r2SCAN gives Ta3GaB4 (space group P-6m2) a volume of 11.1 Å^3/atom. r2SCAN predicts that Cu$_{2}$Ca$_{2}$K (space group P$\bar{6}$m2) has a lowest principal value of ρ$_{e}$-ph at room temperature from the r2SCAN functional of 6.52 micro-ohm cm, a resistivity ratio of the least conductive to the most conductive direction at the r2SCAN level of 1.45, a Ziman resistivity ρ$_{e}$-ph at T = 77 K (r²SCAN) of 1.36 micro-ohm cm, a temperature coefficient of the phonon-limited resistivity at room temperature in r2SCAN of 0.35 % per K, a Drude momentum relaxation time at room temperature calculated with r²SCAN of 34.2 fs and a r2SCAN plasma frequency of 4.44 eV.